ordered FeSi0.25Ge0.75 (Im-3m) by PET-OMat-S (machine-learned potential) -> bulk modulus K 196 GPa
ordered SnS0.75Te0.25 (C2/m) by PET-OMAD-S (machine-learned potential) -> bulk modulus K 53 GPa
In2Ga2TiN5 (R3m) by PET-OMat-S (machine-learned potential) -> bulk modulus K 141 GPa
MgAu2SiTe4 (I-42m) by DFT (PBEsol) -> bulk modulus K 52 GPa
CsLu2F7 (Cmmm) by DFT (PBEsol) -> bulk modulus K 69 GPa
Ga2Te3 (Imm2) by PET-OMAD-S (machine-learned potential) -> bulk modulus K 27 GPa
LiGaSe2 (P-4m2) by DFT (PBEsol) -> bulk modulus K 41 GPa
AgCuZnGeTe4 (I-4) by PET-MAD-S 1.6 (machine-learned potential) -> bulk modulus K 48 GPa